First-principles data

CHNH2(ads) → CNH2(ads) + H(ads) on NiSi(010) (Ni/Si termination, b < a < c) by RPBE//rev-vdW-DF2 -> reaction barrier measured from the adsorbed reactant 1.14 eV
diamond cubic elemental silicon, Nb_Si center, charge +1, Nb relaxed off the site, no free-carrier scattering by PBEsol (partly with r2SCAN force constants) + T-matrix and Boltzmann transport (remark: the same calculation in r2SCAN missed its lab check on dopants that give free carriers; from a small supercell, whose images affect the defect strongly) -> defect concentration nd that lowers κL by 10% at 300 K 3.2e+18 cm^-3, defect concentration nd that lowers κL by 50% at 300 K 6.2e+19 cm^-3
ScAl7N8 [Cm], W on Sc's site, an ordered alloy by HSE (remark: spin-orbit coupling matters here, and is left out; less sure for a partly filled d or f shell; a charge may not be stable; the host's gap may be too narrow) -> ε(−/0) − Ev 4.95 eV, Ec − ε(−/0) 0.43 eV, ε(2−/−) − Ev 5.00 eV, Ec − ε(2−/−) 0.38 eV
CCHCH2O* + O* → CCHCHO* + OH* on Co(0001) by optB88-vdW//rev-vdW-DF2 (remark: not checked against measurements) -> ΔE_rxn (species adsorbed separately) 0.07 eV
amorphous SiO2 with a surface OH density of 4.1 nm⁻², etch step (*O)3SiF + MeOH(g) → (*O)2SiF(OCH3) + *OH (MeOH breaking the Si-O back bond), at the Si that starts bonded to F at 1.58, O at 1.60, O at 1.61 and O at 1.63 Å, whose 1.63 Å bond breaks, 1.45 nm² cell by RPBE//r2SCAN+rVV10 (remark: r2SCAN+rVV10 missed its lab check on barriers; one patch of a glass that a learned potential made; one site of one small amorphous model; the reference surface relaxed to a lower form; the surface is metastable, as it has a lower form) -> activation energy Ea with respect to the adsorbed reactant state 1.43 eV, ΔE‡ measured from the separated reactants 1.35 eV, backward barrier 2.16 eV
gas-phase reaction Ru(MeCp)(dmpd) + NH3 → Ru(dmpd)(NH2) + MeCpH, dmpd: 2,4-dimethylpentadienyl by PBE0-D3(BJ) (remark: not checked against measurements) -> reaction enthalpy ΔHr at T = 298 K 233.9 kJ/mol, reaction entropy change at 298 K, 1 bar 46 J/(mol K)
gas-phase dissociation ZrCl3(Me-amd) → ZrCl2(Me-amd) + Cl, Me-amd: N,N'-dimethylacetamidinato by ωB97M-V//ωB97X-D3(BJ) (remark: not checked against measurements) -> D_0 4.74 eV
Ir_Cu defect 2.1 Å below the Cu(111) surface by RPBE on rescaled rev-vdW-DF2 geometries (remark: the same calculation in rev-vdW-DF2 missed its lab check on pure metals) -> ΔE_sub (Ir from Ir(s), Cu to Cu(s)) 0.37 eV, seg. energy (ref. like site at depth 4.1 Å, negative favors this site) 0.18 eV
4H-carborundum [P63mc], V_Si–P_C center, on the hexagonal site of Si and the quasi-cubic site of C, net spin 1 μB at charge 0 and 0 μB at charge -1 by DD-r2SCAN (remark: the same atoms are lower as another defect; the spin is unsure; it has rearranged away from the named sites; such values missed their lab check) -> Franck–Condon relaxation energy in charge state 0 after a vertical transition from charge state -1 1.86 eV
amorphous phase of In-Ga-Zn-O with 2:1:2 cation stoichiometry, In atom (bonded to 5 O; 3.61 Å from the defect) at interstitial H (charge -1; as a hydroxyl; nearest metals Zn at 2.3 Å, Zn at 2.4 Å, In at 2.5 Å, In at 2.7 Å and In at 3.3 Å) by r²SCAN (remark: such values missed their lab check, which had only other elements; a learned potential made the glass; metals trap two of the electrons, and in HSE06 such forms are almost never as stable as charge +1; includes a lasting rearrangement of the glass) -> ¹¹⁵In nuclear quadrupole coupling constant (C_Q) 197 MHz, asymmetry parameter η of the electric field gradient tensor 0.68
B–Kr pair (neutral atoms, isolated), lowest electronic state found, relative to the separate atoms by scalar-relativistic PBE0 (remark: not checked against measurements) -> interaction energy at a separation of 0.125 Å 8571.2 eV, interaction energy at a separation of 0.15 Å 6184.8 eV, interaction energy at a separation of 0.2 Å 3551.3 eV, interaction energy at a separation of 0.25 Å 2267.4 eV, interaction energy at a separation of 0.3 Å 1561.1 eV, interaction energy at a separation of 0.35 Å 1104.5 eV
SiBrCl(ads) → SiBr(ads) + Cl(ads) on hexagonal MoSi2(10-11) (Si termination) by harmonic transition-state theory on rev-vdW-DF2 (remark: this method missed its lab check on barriers) -> 200 °C forward rate constant, log10(k/s⁻¹) 10.0, 300 °C forward rate constant, log10(k/s⁻¹) 10.4, 400 °C forward rate constant, log10(k/s⁻¹) 10.6, log10 kb (s⁻¹ per site, unit coverages) at 300 °C 6.3
polar o-phase of HfO2 (Pca2₁), (001) film at +2% biaxial strain by r²SCAN (remark: not checked against measurements) -> ⟨ε^S⟩, static relative permittivity 24.3, clamped out-of-plane dielectric constant of the film (static) 24.3, mean optical dielectric constant 4.69, static relative permittivity εr along the long axis a at constant strain 20.3, ε22^S (static) 28.1, static dielectric constant parallel to the polarization axis c at constant strain 24.3
gas-phase reaction CuEt → Cu + Et by a collision-limit estimate on PBE0-D3(BJ) (remark: not checked against measurements) -> common logarithm of an upper bound on the high-pressure-limit rate constant in s⁻¹ at 200 °C -5.6, common logarithm of an upper bound on the high-pressure-limit rate constant in s⁻¹ at 300 °C -1.7, common logarithm of an upper bound on the high-pressure-limit rate constant in s⁻¹ at 400 °C 1.0
cubic gallium monoarsenide, V_As center, charge +3, atom: Ga with 3 As at 2.39 Å, 3.0 Å from the defect by r²SCAN -> ground-state Bader charge of Ga 0.62 e, defect-induced change in the Bader charge on gallium -0.05 e
NbO(OH)2–ONbO(OH)2 + H3O⁺(aq) (Nb–O acid hydrolysis, Nb2O5 cluster model), 3 further explicit waters, etchant at 1 mol/L, hydrolysis by r2SCAN-D4/SMD//B3LYP-D4 (remark: this method missed its lab check; rough, as its top isn't a saddle; the metal has fewer neighbors than in many solids, so may react far more easily than its film; the metal may hold too few waters; ωB97M-V's barriers on metals are below measured ones; forms with a further bridge, which can be much lower, were left out) -> overall free-energy barrier ΔG‡ (25 °C, largest climb from the reactants or any earlier minimum) 46.4 kJ/mol, decadic logarithm of the Eyring–Polanyi rate per bond in s⁻¹ at 25 °C with etchant at 1 mol dm⁻³ 4.7
hydroxylated bixbyite In2O3(111) (3.4 bridging OH nm⁻²), reaction O-ZnEt* + H2O → O-Zn(OH)* + C2H6 (co-reactant's ligand exchange; following O-H* + ZnEt2 → O-ZnEt* + C2H6; the grafted Zn is bonded to one O and one OH of the surface), 1.78 nm² cell by RPBE//r2SCAN+rVV10 (remark: not checked against measurements) -> adsorption energy before reaction (negative if bound) -0.47 eV, net reaction energy including product desorption, from separated reactants to separated products 0.01 eV, energy of reaction from isolated reactants to isolated products, at the best site identified -0.65 eV, reaction energy to the adsorbed product state, referenced to the separated reactants, before desorption 0.08 eV, E_des (product) -0.07 eV
P in place of one Mo atom 4.4 Å below the Mo(110) surface by rev-vdW-DF2 (remark: this method missed its lab check on pure metals) -> substitution energy of P for Mo (P referenced to gas-phase PH3 minus 3/2 H2, Mo to solid Mo) -0.28 eV
transition state in the aqueous cleavage of the Ga-N bond of GaCl2(H2O)-NH2 (a cluster model of GaN) by acid hydrolysis with H3O⁺, 3 further explicit waters, etchant at 1 mol/L, hydrolysis; at this point: Ga-N breaks and H transfer by B3LYP-D4/C-PCM -> gallium–nitrogen separation along the bond to the leaving group 2.868 Å, imag. freq. (abs. value) 185 1/cm
dissociative ionization of gas-phase ScCl3(OH2) by electron impact to give ScCl2(OH2)⁺ + Cl + 2e⁻ by r2SCAN-D4//ωB97X-D3(BJ) (remark: not checked against measurements) -> reaction threshold energy from thermochemistry at 0 K 11.47 eV
a-InGaZnO4 at a low density of 4.75 g/cm³, O atom (bonded to 1 In, 1 Ga and 1 Zn; 3.51 Å from the defect) at an O vacancy (charge 0; the missing O was bonded to 1 In and 2 Ga; nearest metals Ga at 1.5 Å, In at 1.9 Å, Ga at 2.7 Å, Zn at 3.2 Å and Zn at 3.3 Å) by HSE06 on r2SCAN geometries (remark: such values missed their lab check; a learned potential made the glass) -> oxygen-17 quadrupolar coupling C_Q 5.36 MHz
gas-phase dissociative ionization e⁻ + ZnMe(OEt) → Zn(OEt) + CH3⁺ + 2 e⁻ by CCSD(T)//ωB97X-D3(BJ) (remark: not checked against measurements) -> reaction threshold energy from thermochemistry at 0 K 13.10 eV
(0001)-oriented β-Si3N4 covered by NH2 and NH species at respective areal densities of 6.0 and 6.0 per nm², etch step (*N)2(*NH)SiH + H2O(g) → (*N)2(*NH)Si(OH) + H2(g) (H2O replacing H), 1.50 nm² cell by HSE06-D3(BJ)//r2SCAN+rVV10 (remark: not checked against measurements) -> reactant adsorption energy (negative if bound) -0.57 eV, reaction energy ΔEr (free reactants → free products) -1.21 eV, E(adsorbed products) − E(separated reactants) -1.29 eV, energy required to desorb the volatile reaction product 0.08 eV
one HCl molecule on free-standing monolayer h-BN with a six-atom hole (one ring) whose 6 rim atoms each carry one H, in its physisorption well by r2SCAN+rVV10 -> perpendicular distance d of the centre of mass from the sheet's central plane 2.56 Å, lateral center-of-mass offset from the defect center 1.25 Å, angle between the line from the molecule's Cl to its H and the normal that points away from the sheet 139 degrees, Bader charge of the molecule -0.04 e, distance between the closest pair of molecule H and sheet N atoms 2.03 Å, Cl-H bond length in the molecule 1.299 Å